{"formula": "Sc₃Rh₃GeAs₂", "sg": "P-62m, hexagonal", "xc": "r²SCAN", "quadrupole coupling size (As) [MHz]": 71.0, "highest NQR line (As) [MHz]": 35.5}
{"formula": "Chevrel phase LuMo₆S₈", "xc": "r²SCAN", "quadrupole coupling size (Mo) [MHz]": 2.05, "highest NQR line (Mo) [MHz]": 0.575}
{"formula": "Sc₂HfNi₄Si₄", "sg": "Immm, orthorhombic", "xc": "r²SCAN", "quadrupole coupling size (Hf) [MHz]": 311, "highest NQR line (Hf) [MHz]": 66.2, "field gradient Vzz (Ni) [×10²¹ V/m²]": -3.00, "field gradient's asymmetry (Ni)": 0.42, "quadrupole coupling size (Ni) [MHz]": 11.7, "highest NQR line (Ni) [MHz]": 6.04}
{"formula": "Cs₂MoI₂Cl₄", "sg": "I4/mmm, tetragonal", "xc": "r²SCAN+U+rVV10", "quadrupole coupling size (Mo) [MHz]": 6.37, "highest NQR line (Mo) [MHz]": 1.91, "field gradient Vzz (I) [×10²¹ V/m²]": 43.8, "field gradient's asymmetry (I)": 0.00, "quadrupole coupling size (I) [MHz]": 729, "highest NQR line (I) [MHz]": 219}
{"formula": "ScZr5Al3", "sg": "P63/mcm", "xc": "r²SCAN", "quadrupole coupling size (Al) [MHz]": 2.08, "highest NQR line (Al) [MHz]": 0.564}
{"formula": "Sr₂PdPtN", "sg": "P4/mmm, tetragonal", "xc": "r²SCAN", "quadrupole coupling size (N) [MHz]": 0.245, "highest NQR line (N) [MHz]": 0.184}
{"formula": "Sr₂Ni₅Ge₄", "sg": "Fmmm, orthorhombic", "xc": "r²SCAN", "quadrupole coupling size (Ge) [MHz]": 37.7, "highest NQR line (Ge) [MHz]": 5.85}
{"formula": "RbK₂OI", "sg": "P4/mmm, tetragonal", "xc": "r²SCAN+rVV10", "quadrupole coupling size (K) [MHz]": 13.1, "highest NQR line (K) [MHz]": 6.56, "field gradient Vzz (O) [×10²¹ V/m²]": -1.00, "field gradient's asymmetry (O)": 0.00, "quadrupole coupling size (O) [MHz]": 0.619, "highest NQR line (O) [MHz]": 0.186}